DFT results

formula & space group & case & theory & thermopower S with 1e+18 carriers/cm³ at 300 K [μV K⁻¹] & thermopower S with 1e+19 carriers/cm³ at 300 K [μV K⁻¹] & thermopower S with 1e+20 carriers/cm³ at 300 K [μV K⁻¹] & thermopower S with 1e+21 carriers/cm³ at 300 K [μV K⁻¹] \\
\hline
BaAuSe$_3$ & P2$_1$/m & mobile holes (h⁺) & HSE06 + spin-orbit coupling & -2 & -2 & 2 & -3 \\